Calculations on C6H18ClN3O7S (P31c) with r²SCAN+rVV10 yield a shear modulus of 14.4 GPa, a Young's modulus of 37.4 GPa, a Poisson ratio of 0.30, a density of 1.84 g/cm³, a hydrostatic bulk modulus of 31.1 GPa and a universal anisotropy index of 0.41.